Ti2Ir3Al intermetallic in P4/mmm, tetragonal by hybrid DFT (HSE06) => calculated E_g 0.00 eV
scandium indium nitride (Sc7InN8) in I4/mmm, tetragonal by hybrid DFT (HSE06) => calculated direct band gap 1.240 eV
Ti2AlRh in P4/mmm by DFT (r2SCAN) => frequency of the lowest Γ-point optical mode (negative values denote imaginary frequencies) 135.0 cm⁻¹
Ag2InAlSe4 in I-4 by DFT (PBEsol) => ΔE_f -0.47 eV per atom
Au2SnGeBr6 in R-3, rhombohedral by DFT (r2SCAN) (remark: doubtful: the cell's symmetry or starting geometry may have kept it from a lower structure) => mean atomic volume 30.6 Å³/atom
SrAl2O4 (strontium aluminate) in Fd-3m, cubic by HSE06+BSE => RI at 589 nm (incl. excitons) 1.885 [experiment: SrAl2O4 (P21): refractive index 1.663 (at 589 nm, greatest principal value)]
AgIr2CuAl4 intermetallic in P4mm, tetragonal by DFT (r2SCAN) => resistivity ρ at 300 K 14.2 μΩ-cm
NaAgCdGeSe4 in I-4, tetragonal by hybrid DFT (HSE06) => calculated direct band gap 1.837 eV
HgZn4Se2Te3 in R3m by PBEsol+D3(BJ) (remark: doubtful: the gap is so narrow that the bands may be crossed or inverted) => calculated E_g 0.12 eV
Pt5Pb in Cmmm by HSE12s => density of states N(E) averaged over approximately E_F ± 0.2 eV 0.433 states/eV per atom
Ba4N2HBr in R-3m, rhombohedral by DFT (r2SCAN) => frequency of the lowest Γ-point optical mode (negative values denote imaginary frequencies) 25.37 cm⁻¹, mean high-frequency relative permittivity 5.420, direction-averaged n(0) 2.328
Ba2TiMnSe6 in P-3m1, +1.5% biaxial strain in the (0001) plane by SevenNet-l3i5 (machine-learned potential) (remark: not the ground state) => mean atomic volume 26.5 Å³/atom